compound, case, theory, remark, result
amorphous InGaZnO4, "O atom (bonded to 1 In, 1 Ga and 1 Zn at 1.91 to 2.01 Å), defect-free, quenched sample 2", LAK on r2SCAN geometries, such values missed their lab check; a learned potential made the glass, quadrupole coupling C_Q of ¹⁷O 4.26 MHz
"indium zinc oxide (amorphous, 2 In per 1 Zn)", "O atom (bonded to 3 In; 2.96 Å from the defect) at an O vacancy (charge 0; the missing O was bonded to 3 In; nearest metals In at 1.7 Å, In at 1.8 Å, In at 2.8 Å, In at 3.3 Å and In at 3.7 Å)", LAK on r2SCAN geometries, such values missed their lab check; a learned potential made the glass, quadrupole coupling C_Q of ¹⁷O -5.18 MHz
"gallium zinc oxide (amorphous, 5 Ga per 1 Zn)", "O atom (neighbours Ga at 1.85 Å (which has 4 O), Ga at 1.96 Å (4 O), Zn at 2.01 Å (4 O), Ga at 2.25 Å (5 O); 3.12 Å from the defect) at an O vacancy (charge +2; the missing O was bonded to 1 Ga and 2 Zn; nearest metals Ga at 2.3 Å, Zn at 2.9 Å, Ga at 2.9 Å, Zn at 2.9 Å and Ga at 3.3 Å)", HSE06 on r2SCAN geometries, such values missed their lab check; a learned potential made the glass, quadrupole coupling C_Q of ¹⁷O -3.57 MHz; field-gradient asymmetry η 0.33
amorphous In-Ga-Zn oxide (In:Ga:Zn = 4:2:3), "O atom (bonded to 3 In; 3.99 Å from the defect) at interstitial H (charge +1; as a hydroxyl; nearest metals Zn at 2.4 Å, In at 2.5 Å, Zn at 2.6 Å, In at 2.7 Å and Ga at 3.0 Å)", HSE06 on r2SCAN geometries, such values missed their lab check; a learned potential made the glass, quadrupole coupling C_Q of ¹⁷O 5.07 MHz
"indium gallium oxide (amorphous, 1 In per 1 Ga)", "O atom (bonded to 2 In and 1 Ga; to 2 In and 2 Ga without the defect; 3.63 Å from the defect) at interstitial H (charge +1; as a hydroxyl; nearest metals Ga at 2.5 Å, Ga at 2.7 Å, In at 2.7 Å, In at 2.7 Å and Ga at 2.8 Å)", LAK on r2SCAN geometries, such values missed their lab check; a learned potential made the glass, quadrupole coupling C_Q of ¹⁷O -3.24 MHz
"indium gallium oxide (amorphous, 2 In per 1 Ga)", "O atom (bonded to 4 In; 3.88 Å from the defect) at interstitial H (charge -1; as a hydroxyl; nearest metals In at 2.5 Å, Ga at 2.5 Å, In at 2.6 Å, In at 2.6 Å and In at 2.9 Å)", LAK on r2SCAN geometries, "such values missed their lab check; a learned potential made the glass; it may ionize in a larger cell; metals trap two of the electrons, and in HSE06 such forms are almost never as stable as charge +1; includes a lasting rearrangement of the glass", quadrupole coupling C_Q of ¹⁷O -2.26 MHz
amorphous phase of In-Ga-Zn-O with 5:1:3 cation stoichiometry, "O atom (bonded to 2 In and 1 Ga; 3.22 Å from the defect) at an O vacancy (charge +2; the missing O was bonded to 3 In and 1 Zn; nearest metals In at 2.3 Å, In at 2.7 Å, Zn at 2.7 Å, In at 2.8 Å and In at 3.4 Å)", HSE06 on r2SCAN geometries, such values missed their lab check; a learned potential made the glass; includes a lasting rearrangement of the glass, quadrupole coupling C_Q of ¹⁷O 5.49 MHz
amorphous phase of In-Ga-Zn-O with 1:3:6 cation stoichiometry, "O atom (bonded to 2 Ga and 2 Zn; 3.30 Å from the defect) at an O vacancy (charge 0; the missing O was bonded to 1 Ga and 2 Zn; nearest metals Zn at 1.6 Å, Ga at 1.6 Å, Zn at 2.2 Å, Zn at 2.6 Å and Ga at 3.3 Å)", r2SCAN meta-GGA, "such values missed their lab check; a learned potential made the glass; the sign means little, as η is near 1", quadrupole coupling C_Q of ¹⁷O -2.92 MHz; field-gradient asymmetry η 0.92
amorphous phase of In-Ga-Zn-O with 2:3:1 cation stoichiometry, "O atom (bonded to 2 In, 1 Ga and 1 Zn; 3.45 Å from the defect) at interstitial H (charge +1; as a hydroxyl; nearest metals Ga at 2.4 Å, Zn at 2.8 Å, In at 2.8 Å, In at 3.4 Å and In at 3.5 Å)", r2SCAN meta-GGA, such values missed their lab check; a learned potential made the glass, quadrupole coupling C_Q of ¹⁷O 3.27 MHz; field-gradient asymmetry η 0.30
amorphous In-Ga-Zn oxide (In:Ga:Zn = 1:2:1), "O atom (bonded to 3 Ga; 2.68 Å from the defect) at an O vacancy (charge 0; the missing O was bonded to 2 Ga and 1 Zn; nearest metals Zn at 1.6 Å, Ga at 1.6 Å, Ga at 1.6 Å, Ga at 3.1 Å and Ga at 3.3 Å)", HSE06 on r2SCAN geometries, such values missed their lab check; a learned potential made the glass, quadrupole coupling C_Q of ¹⁷O 6.72 MHz
amorphous In-Ga-Zn oxide (In:Ga:Zn = 5:1:6), "O atom (bonded to 2 In and 2 Zn at 2.04 to 2.20 Å), defect-free, quenched sample 2", LAK on r2SCAN geometries, "such values missed their lab check; a learned potential made the glass; the sign means little, as η is near 1", quadrupole coupling C_Q of ¹⁷O -3.66 MHz
"indium zinc oxide (amorphous, 1 In per 1 Zn)", "O atom (bonded to 3 In; to 3 In and 1 Zn without the defect; 2.60 Å from the defect) at an O vacancy (charge +2; the missing O was bonded to 4 In; nearest metals In at 2.1 Å, In at 2.3 Å, In at 2.6 Å, In at 2.7 Å and Zn at 3.0 Å)", LAK on r2SCAN geometries, such values missed their lab check; a learned potential made the glass; includes a lasting rearrangement of the glass, quadrupole coupling C_Q of ¹⁷O 2.95 MHz
amorphous In-Ga-Zn oxide (In:Ga:Zn = 10:1:1), "O atom (bonded to 3 In; 3.54 Å from the defect) at an O vacancy (charge +2; the missing O was bonded to 4 In; nearest metals In at 2.3 Å, In at 2.4 Å, In at 2.4 Å, In at 2.8 Å and In at 3.4 Å)", LAK on r2SCAN geometries, "such values missed their lab check; a learned potential made the glass; the sign means little, as η is near 1", quadrupole coupling C_Q of ¹⁷O 2.28 MHz
amorphous phase of In-Ga-Zn-O with 2:1:1 cation stoichiometry, "O atom (bonded to 3 In and 1 Ga at 1.88 to 2.45 Å), defect-free, quenched sample 3", r2SCAN meta-GGA, such values missed their lab check; a learned potential made the glass, quadrupole coupling C_Q of ¹⁷O 2.68 MHz; field-gradient asymmetry η 0.84
amorphous In-Ga-Zn oxide (In:Ga:Zn = 4:1:1), "O atom (bonded to 4 In; 3.15 Å from the defect) at an O vacancy holding one H (charge -1; as H on metal; the missing O was bonded to 4 In; nearest metals In at 1.8 Å, In at 2.0 Å, In at 2.6 Å, In at 2.8 Å and In at 3.4 Å)", r2SCAN meta-GGA, "such values missed their lab check; a learned potential made the glass; it may ionize in a larger cell; metals trap two of the electrons, and in HSE06 such forms are almost never as stable as charge +1", quadrupole coupling C_Q of ¹⁷O 2.40 MHz; field-gradient asymmetry η 0.30
"indium zinc oxide (amorphous, 1 In per 3 Zn)", "O atom (bonded to 4 Zn; 3.13 Å from the defect) at an O vacancy holding one H (charge -1; as H on metal; the missing O was bonded to 1 In and 3 Zn; nearest metals In at 1.4 Å, Zn at 1.8 Å, Zn at 2.1 Å, Zn at 2.7 Å and Zn at 3.3 Å)", r2SCAN meta-GGA, "such values missed their lab check; a learned potential made the glass; it may ionize in a larger cell; metals trap two of the electrons, and in HSE06 such forms are almost never as stable as charge +1", quadrupole coupling C_Q of ¹⁷O -2.21 MHz; field-gradient asymmetry η 0.18
amorphous phase of In-Ga-Zn-O with 1:1:2 cation stoichiometry, "O atom (bonded to 1 In and 2 Ga; 2.40 Å from the defect) at an O vacancy (charge +2; the missing O was bonded to 1 Ga and 2 Zn; nearest metals Zn at 1.9 Å, Zn at 2.1 Å, Ga at 2.6 Å, Ga at 3.1 Å and Zn at 3.2 Å)", HSE06 on r2SCAN geometries, such values missed their lab check; a learned potential made the glass, quadrupole coupling C_Q of ¹⁷O -5.19 MHz
amorphous In-Ga oxide (In:Ga = 3:1), "O atom (bonded to 3 In and 1 Ga; 2.69 Å from the defect) at an O vacancy holding one H (charge +1; as H on metal; the missing O was bonded to 1 In and 2 Ga; nearest metals Ga at 1.8 Å, Ga at 2.2 Å, In at 2.3 Å, In at 3.2 Å and Ga at 3.2 Å)", LAK on r2SCAN geometries, such values missed their lab check; a learned potential made the glass, quadrupole coupling C_Q of ¹⁷O -2.84 MHz
Ga2O3 in the amorphous phase, "O atom (bonded to 3 Ga; 3.65 Å from the defect) at interstitial H (charge -1; as H on metal; nearest metals Ga at 1.5 Å, Ga at 1.9 Å, Ga at 2.9 Å, Ga at 3.2 Å and Ga at 3.3 Å)", HSE06 on r2SCAN geometries, such values missed their lab check; a learned potential made the glass; usually not the lowest form at this charge, quadrupole coupling C_Q of ¹⁷O 4.18 MHz
amorphous phase of In-Ga-Zn-O with 1:4:1 cation stoichiometry, "O atom (bonded to 1 In and 2 Ga; 3.12 Å from the defect) at an O vacancy holding one H (charge +1; as H on metal; the missing O was bonded to 3 Ga; nearest metals Ga at 1.8 Å, Ga at 2.3 Å, Ga at 2.8 Å, Ga at 3.0 Å and Ga at 3.1 Å)", HSE06 on r2SCAN geometries, such values missed their lab check; a learned potential made the glass, quadrupole coupling C_Q of ¹⁷O 5.50 MHz
amorphous In-Ga-Zn oxide (In:Ga:Zn = 1:3:2), "O atom (bonded to 1 In, 1 Ga and 2 Zn; 2.46 Å from the defect) at an O vacancy holding one H (charge +1; as H on metal; the missing O was bonded to 3 Ga and 1 Zn; nearest metals Ga at 1.8 Å, Ga at 2.2 Å, Ga at 2.3 Å, Zn at 2.3 Å and Ga at 2.9 Å)", HSE06 on r2SCAN geometries, "such values missed their lab check; a learned potential made the glass; the sign means little, as η is near 1", quadrupole coupling C_Q of ¹⁷O -2.12 MHz
amorphous In2O3, "O atom (bonded to 4 In at 2.22 to 2.47 Å), defect-free, quenched sample 4", r2SCAN with semicore states, such values missed their lab check; a learned potential made the glass, quadrupole coupling C_Q of ¹⁷O -2.74 MHz
amorphous phase of In-Ga-Zn-O with 3:2:1 cation stoichiometry, "O atom (bonded to 2 In and 1 Ga at 1.94 to 2.07 Å), defect-free, quenched sample 2", LAK on r2SCAN geometries, such values missed their lab check; a learned potential made the glass, quadrupole coupling C_Q of ¹⁷O 5.50 MHz
amorphous phase of In-Ga-Zn-O with 2:2:1 cation stoichiometry, "O atom (neighbours Zn at 1.91 Å (which has 4 O), Ga at 1.95 Å (6 O), Ga at 1.97 Å (4 O); 2.42 Å from the defect) at interstitial H (charge -1; as H on metal; nearest metals In at 1.8 Å, Ga at 1.9 Å, Zn at 3.3 Å, In at 3.4 Å and In at 3.4 Å)", r2SCAN meta-GGA, such values missed their lab check; a learned potential made the glass; usually not the lowest form at this charge; includes a lasting rearrangement of the glass, quadrupole coupling C_Q of ¹⁷O 5.07 MHz; field-gradient asymmetry η 0.70